compound	case	method	remark	E(products) − E(reactants) per O replaced by NH when the bare slab reacts with NH₃ and liberates H₂O [eV]
unsupported (110) nanosheet comprising 6 cationic layers of t-Hf₀.₅Zr₀.₅O₂ (P42/nmc)	indexed on a 3.6 × 3.6 × 5.2 Å cell, Hf and Zr in alternate planes, with 2 × (O replaced by NH) on each face per 26 Å² cell	one-shot HSE06 on r²SCAN+rVV10 orbitals and geometries	not checked against measurements; the bare film is only metastable; it may have no barrier to the lower form; only metastable	0.800